DFT results

Within r²SCAN, Cu7Ca3Si4 [C2/m] is found to have a ΔE_f of -0.3 eV/atom.
NiAs-type MgSe [P63/mmc] was studied in r²SCAN, where its m_e* (DOS) equals 0.60 m_e, its conduction band effective density of states N_c at 300 K equals 1.2e+19 cm⁻³, its energy separation to the next conduction band equals 3.96 eV, its effective hole mass equals 1.4 m_e, its valence band DOS mass equals 3.1 m_e and its N_V (300 K) equals 1.4e+20 cm⁻³.
Within r²SCAN, C9H19O4PSi [P21] is found to have a non-SOC r2SCAN band gap of 5.10 eV.
Within r²SCAN, LaAgAu2Ga2 [P-3m1] is found to have a minimum Au–Ga interatomic distance of 2.58 Å, a minimum Ag–Ga interatomic distance of 2.92 Å and a minimum La–Au interatomic distance of 3.31 Å.
AuNiSi2 [P-3m1] was studied in r²SCAN, where its N(E_F) with SOC equals 0.36 per eV per atom.
Pt3KO6 [Cmmm] was studied in r²SCAN, where its net μ_spin (SOC) equals 0.61 μB per formula unit.
Within r²SCAN, ordered Ag2In0.5Ga0.5 [Cmcm] is found to have a 4s orbital population per Ga atom (occupied states) of 1.3, an occupied Ga 4s band centre relative to E_F of -6.47 eV, a 4p orbital population per Ga atom (occupied states) of 2.4 and an occupied Ga 4p band centre relative to E_F of -3.91 eV.
Within HSE06, HfCoRuGa [F-43m] is found to have a calculated electronic band gap of 0.2 eV.
Within r2SCAN+rVV10, C14H16N4S2Si [P-1] is found to have a hole mass 2° off the a-axis of 6.1 m_e.
Au4Mg3 [R-3] was studied in r²SCAN, where its CIE 1976 lightness equals 93, its colour parameter a* equals -1, its CIELAB b* equals 1 and its chroma C* equals 1.
C9H14N2O2 [P-1] was studied in r2SCAN+rVV10 shifted to the HSE06 gap, where its refractive index at 589 nm for light polarized along a equals 1.59, its index of refraction at 589 nm for light polarized 3° from the c-axis equals 1.65 and its index of refraction at 589 nm for light polarized almost perpendicular to the ac-plane equals 1.69.
Ru2WGa [Fm-3m] was studied in r²SCAN, where its reflectance at a wavelength of 450 nm equals 59 %, its reflectance at a wavelength of 550 nm equals 55 %, its reflectance at a wavelength of 633 nm equals 52 % and its reflectance at a wavelength of 650 nm equals 51 %.
Within r2SCAN+rVV10, ordered Hf0.25Zr0.75Bi [Pmmn] is found to have a CIE 1976 lightness of 77, a colour parameter a* of -1, a CIELAB b* of 1 and a chroma C* of 1.
Within r2SCAN+rVV10, Cs2RbSrBr5 [Immm] is found to have a ΔE_f of -2.1 eV/atom.
Within r²SCAN, InNbCo2 [Fm-3m] is found to have a second-order elastic constant C11 of 271 GPa, a second-order elastic constant C12 of 138 GPa and a second-order elastic constant C44 of 116 GPa.
Within r²SCAN, Ca2NbN3 [Cmc21] is found to have a minimum Nb–N interatomic distance of 1.92 Å and a minimum Ca–N interatomic distance of 2.37 Å.